| crystal | symmetry | theory | cell volume per atom [Å^3/atom] |
|---|---|---|---|
| Nb3AuH2 | Ama2 | r²SCAN | 13 |